Zn$_3$Rb$_2$GeAs$_4$ (C222), +1% biaxial strain in the (001) plane by DFT (PBEsol) => calculated E$_{gap}$ 0.00 eV
cadmium diiodide, 2D slab by r2SCAN meta-GGA => calculated E$_{gap}$ 2.93 eV
ZnCd$_3$S$_4$ (P$\bar{4}$3m) by HSE06@PBE => calculated E$_{gap}$ 2.15 eV
cubic perovskite caesium lead bromide, -2.4% uniaxial strain along [111] by GW (G₀W₀@LDA) => calculated E$_{gap}$ 2.38 eV
Al$_{10}$Ni$_3$Rh$_2$ (P4/mmm), +3% biaxial strain in the (001) plane by revPBE => calculated E$_{gap}$ 0.00 eV
CdMgSe$_2$ (P3m1), +1.5% biaxial strain in the (11-20) plane by DFT (PBE) => calculated E$_{gap}$ 1.18 eV
W$_2$Se$_3$S, 2D slab, +4.8% biaxial strain in its plane by HSE06@PBE => calculated E$_{gap}$ 1.29 eV
GeSiN$_2$O (Cm), +2.4% uniaxial strain along [001], other dimensions held by RPBE => calculated E$_{gap}$ 3.50 eV
Ti$_3$NbSi$_2$Ge$_2$ (Pmm2) by r2SCAN meta-GGA => calculated E$_{gap}$ 0.00 eV
L12 LaPd3 (Pm-3m) by DFT-LDA => calculated E$_{gap}$ 0.00 eV [experimental value: band gap = 0 eV (a metal, no gap)]
BaPbZr2O6 (Pmm2), -3.6% uniaxial strain along [100] by HSE06 hybrid DFT => calculated E$_{gap}$ 4.91 eV
AgNi$_2$MgGe$_2$ (Pmn2$_1$), +3.38% shear strain between [100] and [010] by DFT (PBEsol) => calculated E$_{gap}$ 0.00 eV